With LAK, we obtain for TiBi2FeO6 [R-3] (+3% biaxial strain in the (0001) plane) a net magnetic moment μ of 0.40 μB/atom.

Calculations on GdNiO2 [P4/mmm] (at 12 GPa) with PBEsol+U yield a net magnetic moment μ of 1.72 μB/atom.

With LDA (VWN), we obtain for CsCl-type TiAu (at p = 2.5 GPa) (remark: doubtful) a net magnetic moment μ of 0.03 μB/atom.

Calculations on the copper vanadium fluoride CuVF6 [R-3] (with the lattice vectors of CrVF6) with DFT (PBEsol) yield a net magnetic moment μ of 0.00 μB/atom.

Calculations on GdCdAsO [P4/nmm] (on the lattice of GdZnAsO) with LDA+U+SOC yield a net magnetic moment μ of 1.74 μB/atom.

With vdW-DF2, we obtain for the magnesium nickel gallium oxide Mg2NiGaO6 [R3] (biaxially strained by -1% in the (0001) plane) a net magnetic moment μ of 0.10 μB/atom.

Calculations on Mn2Fe2Pd3 intermetallic [Imm2] with r2SCAN meta-GGA (remark: doubtful: it relaxed to a cell whose proportions differ from the given one's by over 8%) yield a net magnetic moment μ of 2.07 μB/atom.

Calculations on Ta3Fe2Cu intermetallic [P4/mmm] with MS-PBEl yield a net magnetic moment μ of 0.35 μB/atom.